Computed values

trirutile Ta2VO6, Ta-site W, sublattice concentration 1/8
functional: r2SCAN+rVV10
remark: not the ground state
substitution energy: 3.52 eV

NiAs-type titanium monosulfide, Ti-site Au, sublattice concentration 1/18
functional: HSE06 hybrid DFT
remark: doubtful: it includes the strain energy of another functional's geometry
substitution energy: 4.50 eV

monoclinic Ti4VGe3 (C2/c, monoclinic), vanadium-site Mn, sublattice concentration 1/4
functional: DFT (PBEsol)
substitution energy: 0.25 eV

cubic Ti6PdAu (Pm-3, cubic), Pd-site In, sublattice concentration 1/4
functional: MACE-MPA-0 (machine-learned potential)
substitution energy: 0.97 eV

trigonal ZrTi3C2 (P-3m1, trigonal), C-site N (next to 6 Ti), sublattice concentration 1/12
functional: r2SCAN+D3(BJ)-ATM
substitution energy: -2.10 eV

A15 V3Au (Pm-3n, cubic), Au-site Mg, sublattice concentration 1/8
functional: MS1
remark: doubtful: it includes the strain energy of another functional's geometry
substitution energy: 2.07 eV

monoclinic In2GaP2As (Cm, monoclinic), In-site Hg (next to 1 As and 3 P), sublattice concentration 1/12
functional: PET-OMat-S+D3(BJ) (machine-learned potential)
substitution energy: 1.06 eV

niobium oxide dibromide, Nb-site Sb in a sheet, sublattice concentration 1/8
functional: DFT-LDA
remark: doubtful: it includes the strain energy of another functional's geometry
substitution energy: 4.66 eV

tetragonal potassium niobate, Nb-site Mo, sublattice concentration 1/6
functional: r2SCAN meta-GGA
remark: doubtful: it includes the strain energy of another functional's geometry
substitution energy: 3.23 eV

tetragonal Ta2CuAl5 (P4/mmm, tetragonal), Cu-site Au, sublattice concentration 1/4
functional: r2SCAN meta-GGA
substitution energy: 0.24 eV

tetragonal Fr2ScAgCl6 (I4/mmm, tetragonal), Cl-site S, sublattice concentration 1/18
functional: r2SCAN meta-GGA
substitution energy: 3.01 eV

L10 CoPt (P4/mmm), Ti substituting for Pt, 1 in 16
functional: MACE-MPA-0 (machine-learned potential)
substitution energy: -1.16 eV